DFT results

We ran r2SCAN-D4//ωB97X-D3(BJ) on the gas-phase dissociative electron attachment e⁻ + SiMe(CF3) → SiMe + CF3⁻ (remark: not checked against measurements) and found that its 0 K thermochemical limit for the reaction is 1.38 eV.